{"compound": "BSi2As", "space_group": "I-42d, tetragonal", "system": "at 1.5 GPa", "method": "DFT-HSE06", "lowest optical phonon at the zone centre (negative if imaginary) [cm⁻¹]": 156.5}
{"compound": "ordered AuBr0.5I0.5", "space_group": "P-421m, tetragonal", "system": "+0.5% uniaxial strain along [110]", "method": "HSE06+D3(BJ)", "remark": "doubtful: it relaxed to a cell whose proportions differ from the given one's by over 8%", "lowest optical phonon at the zone centre (negative if imaginary) [cm⁻¹]": 23.76}
{"compound": "Cu3Sn4", "space_group": "C2/m", "method": "DFT-PBEsol", "lowest optical phonon at the zone centre (negative if imaginary) [cm⁻¹]": 67.66}
{"compound": "InAl3Sb2As2", "space_group": "P3m1, trigonal", "method": "DFT-r2SCAN", "lowest optical phonon at the zone centre (negative if imaginary) [cm⁻¹]": 34.87, "mean lattice thermal conductivity at 300 K [W/(m K)]": 15.79, "lattice thermal conductivity across the c axis at 300 K [W/(m K)]": 19.45, "lattice thermal conductivity along the c axis at 300 K [W/(m K)]": 8.478, "mean lattice thermal conductivity at 300 K with a single isotope of each element [W/(m K)]": 15.91}
{"compound": "Ba2Ga", "space_group": "I4/mmm, tetragonal", "method": "vdW-DF2", "lowest optical phonon at the zone centre (negative if imaginary) [cm⁻¹]": 51.60}
{"compound": "AgRhPdZn", "space_group": "F-43m", "method": "DFT-HSE06", "lowest optical phonon at the zone centre (negative if imaginary) [cm⁻¹]": 141.4}
{"compound": "ScVO4", "space_group": "P2/c, monoclinic", "method": "PET-OMat-S (machine-learned potential)", "lowest optical phonon at the zone centre (negative if imaginary) [cm⁻¹]": 82.39}
{"compound": "Sn2Ge5Si", "space_group": "P3m1", "system": "-1.5% uniaxial strain along [0001]", "method": "DFT-r2SCAN", "lowest optical phonon at the zone centre (negative if imaginary) [cm⁻¹]": 43.22}
{"compound": "Na3Sr3AsSb2", "space_group": "P-62m, hexagonal", "method": "DFT-r2SCAN", "lowest optical phonon at the zone centre (negative if imaginary) [cm⁻¹]": 85.06}
{"compound": "TiSnSe2Te2", "space_group": "C2/m", "method": "DFT-PBEsol", "lowest optical phonon at the zone centre (negative if imaginary) [cm⁻¹]": 45.40}
{"compound": "ε-FeSi-type NiSi", "method": "DFT (LDA)", "lowest optical phonon at the zone centre (negative if imaginary) [cm⁻¹]": 116.6}
{"compound": "Ta5VC6", "space_group": "P-3m1", "method": "PET-OMat-S (machine-learned potential)", "lowest optical phonon at the zone centre (negative if imaginary) [cm⁻¹]": 72.14}
{"compound": "Nb5Ni", "space_group": "Cmmm", "system": "-1% biaxial strain in the (001) plane", "method": "DFT-PBEsol", "lowest optical phonon at the zone centre (negative if imaginary) [cm⁻¹]": 100.2}
{"compound": "TaRh2", "space_group": "Cmmm, orthorhombic", "method": "DFT-HSE06", "lowest optical phonon at the zone centre (negative if imaginary) [cm⁻¹]": 83.04}
{"compound": "Ga2Al3P5", "space_group": "I-4m2", "method": "PET-MAD-S 1.6 (machine-learned potential)", "lowest optical phonon at the zone centre (negative if imaginary) [cm⁻¹]": 80.48, "mean lattice thermal conductivity at 300 K [W/(m K)]": 39.24, "lattice thermal conductivity across the c axis at 300 K [W/(m K)]": 47.27, "mean lattice thermal conductivity at 300 K with a single isotope of each element [W/(m K)]": 40.08}
{"compound": "Ag5Au", "space_group": "Pmmm", "method": "DFT-PBEsol", "lowest optical phonon at the zone centre (negative if imaginary) [cm⁻¹]": 47.20}
{"compound": "HfPtNiZn", "space_group": "F-43m, cubic", "system": "+2% biaxial strain in the (111) plane", "method": "DFT-r2SCAN", "lowest optical phonon at the zone centre (negative if imaginary) [cm⁻¹]": 90.09}
{"compound": "ordered Zr0.5Ti0.5Si", "space_group": "Pmc21, orthorhombic", "method": "DFT-PBEsol", "lowest optical phonon at the zone centre (negative if imaginary) [cm⁻¹]": 144.5, "electron-phonon coupling constant λ": 0.134, "electrons' mean free path at 300 K [nm]": 14.53}
{"compound": "Cs2SeF2Cl4", "space_group": "I4/mmm, tetragonal", "system": "+1.5% uniaxial strain along [110]", "method": "DFT-PBEsol", "lowest optical phonon at the zone centre (negative if imaginary) [cm⁻¹]": -29.55, "mean electronic relative permittivity": 3.036, "long-wavelength refractive index (mean over directions)": 1.742}
{"compound": "KRhTe2", "space_group": "R-3m, rhombohedral", "method": "DFT-HSE06", "lowest optical phonon at the zone centre (negative if imaginary) [cm⁻¹]": 83.78}
{"compound": "orthorhombic CsPbBr3", "space_group": "Pnma", "system": "-2.4% uniaxial strain along [100]", "method": "DFT-PBEsol", "lowest optical phonon at the zone centre (negative if imaginary) [cm⁻¹]": 19.07, "mean electronic relative permittivity": 4.124, "long-wavelength refractive index (mean over directions)": 2.031}
{"compound": "Cr2Mn3Al", "space_group": "P4/mmm, tetragonal", "method": "PET-OMat-S (machine-learned potential)", "lowest optical phonon at the zone centre (negative if imaginary) [cm⁻¹]": 134.6}
{"compound": "Zn3Ge", "space_group": "Pm-3m", "method": "DFT-PBEsol", "lowest optical phonon at the zone centre (negative if imaginary) [cm⁻¹]": 76.04}
{"compound": "BaCdIn3", "space_group": "I4mm, tetragonal", "method": "PET-OMAD-S (machine-learned potential)", "lowest optical phonon at the zone centre (negative if imaginary) [cm⁻¹]": 34.43}